At the DFT-PBEsol level, a sheet of AgBr shows an ionization energy of 6.32 eV.
According to DFT-PBEsol, 4H-zinc monosulfide has an electron band mass of 0.17 m_e. Measurements on ZnS (hexagonal (C6v)) find an electron mass of 0.28 m_e (single crystal).